First-principles data

We ran r²SCAN on a (100)-oriented surface of Zr3V3C (Fd-3m, #227) and found that its surface energy is 2.0 J m-2.

We ran r²SCAN on a (001)-oriented surface of Zr3Te (I-4, #82) and found that its surface energy is 1.3 J m-2.

When ZnGaAsS (R3m, #160) is calculated with r²SCAN, the D_calc is 4.72 g/cm³, the formation energy with respect to competing phases is 41 meV atom⁻¹ and the atomisation energy per atom is 3.20 eV per atom.

We ran r²SCAN on Nb3Al2 (P4/mbm, #127) and found that its formation enthalpy is -0.3 eV per atom.

When a (001)-oriented surface of Sr2IrO5 (Pnma, #62) is calculated with RPBE (remark: relaxed again to a volume 8% larger than its try's), the O adsorption energy (RPBE) is 2.50 eV, the Cl adsorption energy (RPBE) is -0.05 eV and the difference in energy of adsorption (O minus Cl) at the GGA-RPBE level is 2.55 eV.

When Sr3Ta2O8 (I41/a) is calculated with HSE06, the formation enthalpy is -3.1 eV per atom.

When K6Ti2O7 (P21/c, #14) is calculated with r²SCAN, the D_calc is 2.57 g/cm³, the formation energy with respect to competing phases is 3 meV atom⁻¹ and the atomisation energy per atom is 4.71 eV per atom.

We ran r²SCAN on RuRh8 (I4/mmm) and found that its bulk modulus B_0 is 289 GPa.

When a (100)-oriented surface of iron aluminate spinel is calculated with r²SCAN, the r²SCAN ΔE_ads(H) is -0.60 eV.

When monoclinic niobium ditelluride (C2/m, #12) is calculated with vdW-DF-cx, the net magnetic moment μ is 0.0 Bohr magnetons per atom.

When a neutral Cd vacancy in CsCd4As3 (P4/mmm) (Cd-rich) is calculated with r²SCAN, the defect formation energy is 1.3 eV.

We ran r2SCAN+rVV10 on a (111)-oriented surface of platinum(II) sulfide (P42/m, #84) and found that its surface energy is 1.5 J m-2.

We ran HSE06, as a correction to r2SCAN+rVV10 on a (110)-oriented surface of Tl2HgSnTe4 (I-42m, #121) (remark: about 0.9 eV more on a face of like energy) and found that its HSE06 ionization potential is 4.33 eV and its electron affinity χ calculated with HSE06 is 3.87 eV.

When nevskite (bismuth monoselenide) is calculated with r2SCAN+D4, the net magnetic moment μ is 0.0 Bohr magnetons per atom.

We ran GGA-PBEsol on Nb2Cr2C3 (C2/m, #12) and found that its D_calc is 7.21 g/cm³, its formation energy with respect to competing phases is 11 meV atom⁻¹ and its total density of states (TDOS) at E_F is 0.53 per eV per atom.

We ran r²SCAN on Y2Ni2Al (Immm, #71) and found that its D_calc is 5.73 g/cm³, its formation energy with respect to competing phases is -11 meV atom⁻¹, its atomisation energy per atom is 4.75 eV per atom and its total density of states (TDOS) at E_F is 0.58 per eV per atom.

When a (100)-oriented surface of CaMo2O4 (I-4m2, #119) is calculated with r²SCAN, the semilocal EA is 4.79 eV and the semilocal ionization energy is 5.44 eV.

When Mn5V4O12 (C2/c, #15) is calculated with r2SCAN+U, the calculated band-gap energy is 0.7 eV.

We ran GGA-PBEsol on dilute-limit N incorporation in TiV2C2 (Immm, #71) and found that its enthalpy of solution of N substituting for C is -3.18 eV, its E_sol(N_C) at the solubility limit is 0.32 eV and its ΔV per N-for-C substitution is -1.7 Å³.

When Sr3Pt2 (R-3, #148) is calculated with r2SCAN+rVV10, the elastic shear modulus is 19 GPa and the Young's modulus E is 49 GPa.

We ran r²SCAN on Ti2AgSi2 (P4/mbm, #127) and found that its V/N is 15 Å3/atom.

When UMoSi (Pnma) is calculated with r²SCAN, the D_calc is 11.44 g/cm³, the formation energy with respect to competing phases is -26 meV atom⁻¹, the atomisation energy per atom is 5.65 eV per atom and the total density of states (TDOS) at E_F is 0.76 per eV per atom.

When a neutral Se vacancy in Tb5Se6 (C2/m) is calculated with r2SCAN+rVV10 (remark: 4f moments left out), the ΔM_tot per vacancy is 0.00 μB.

When SrP2 (P21/c, #14) is calculated with r²SCAN, the D_calc is 3.39 g/cm³, the formation energy with respect to competing phases is -1 meV atom⁻¹ and the atomisation energy per atom is 3.82 eV per atom.

When Mn6AlGe (P4/mmm, #123) is calculated with r²SCAN, the absolute spin polarisation at the Fermi level is 45 %.

When dilute-limit Ga incorporation in Ni7GaSi16 (Fm-3m, #225) is calculated with r²SCAN (remark: with the Ga on Si), the solution energy E_sol of the solute is -0.45 eV, the dopant solution energy at the solubility limit is -0.17 eV, the impurity relaxation volume Ω_rel is 0.8 Å³ and the solute-vacancy binding energy is -0.17 eV.

When CoPd2Te2 (Ibam, #72) is calculated with r2SCAN+rVV10, the net magnetic moment μ is 0.0 Bohr magnetons per atom.

We ran DD-r2SCANH with spin-orbit coupling on Rb3Ca2F7 (P42/mnm, #136) and found that its bandgap difference (lowest direct − fundamental, DD-r2SCANH) is 0.00 eV.

We ran r²SCAN on Cu8MnSn3Se4S8 (Cm) and found that its formation enthalpy is -0.4 eV per atom.

We ran HSE06 with spin-orbit coupling where it matters, at 300 K on Ga2GeS4 (C2/m, #12) and found that its m*_DOS,h (HSE06) is 0.82 mₑ.

We ran r2SCAN+U on Li6Mn9O20 (P-1, #2) and found that its elastic shear modulus is 67 GPa and its Young's modulus E is 170 GPa.

We ran the study of a defect (r2SCAN+rVV10, against HSE06's band edges) on an interstitial F atom in AgGaTeSe (I212121, #24) and found that its defect formation energy E_f (E_F at midgap, most favorable chemical potentials) is 1.06 eV and its midgap interstitial formation energy E_form relative to the elemental phase is -2.50 eV.